{"formula": "ordered Hf₀.₅Zr₀.₅N", "sg": "P4/mmm, no. 123", "case": "in the HfTiN₂ lattice", "xc": "RPBE", "density of states within about 0.2 eV of the Fermi level [states/eV per atom]": 0.292, "mean Fermi velocity [10⁵ m/s]": 10.48}
{"formula": "ordered In₀.₅Al₀.₅Sb", "sg": "R3m, no. 160", "case": "biaxial ε∥ = +1.5%, (0001) plane", "xc": "DFT-PBEsol", "remark": "without LO-TO splitting", "highest zone-center phonon [cm⁻¹]": 304}